bare Si(100) slab with p(2×2) dimer buckling, surface Si atom (bonded to 3 Si, and to N of the adsorbate; 0.3 Å below the adsorbate-free surface's top heavy atom; one of 2 alike) beside reacted Ta(NMe2)5 (split into C6H18N3Ta (on Si) and 2 × C2H6N (on Si)), surface concentration Γ = 0.85 nm⁻²; r²SCAN+rVV10 (remark: other products may be lower); shortest Si–Si bond length: 2.35 Å; d_max(Si–Si): 2.45 Å; r(Si_surf–N_ads): 1.75 Å
clean Mo(110), triethylaluminium adsorbed on a full inhibitor layer of (dimethylamino)trimethylsilane (bound by SiMe3(NMe2) → SiC5H14N* + ½ H2; 2.0 per nm²), less one molecule per cell,, 1.54 nm² supercell; transition-state theory on optB88-vdW//r²SCAN+rVV10 (remark: not checked against measurements; with estimated vibrations); Arrhenius activation energy of molecular desorption at 250 °C: 2.37 eV; decadic logarithm of the molecular desorption rate constant in s⁻¹ at 150 °C: -8.3; decadic logarithm of the molecular desorption rate constant in s⁻¹ at 250 °C: -2.9; decadic logarithm of the molecular desorption rate constant in s⁻¹ at 350 °C: 0.7